Computed values

| formula | case | functional | remark | static sublimation energy without vibrational contributions [kJ/mol] | sublimation enthalpy ΔH_sub at 298 K [kJ/mol] |
|---|---|---|---|---|---|
| solid Sn(C6H12NS2)2(C4H9)2 (C6H12NS2 has SMILES CCCCN(C)C(=S)[S-], C4H9 has SMILES [CH2-]CCC) | molecular crystal, space group C2/c, 2 formula units per primitive cell | r2SCAN+rVV10//rev-vdW-DF2 | the same calculation in rev-vdW-DF2 missed its lab check on differences between like compounds | 191.7 | 188.8 |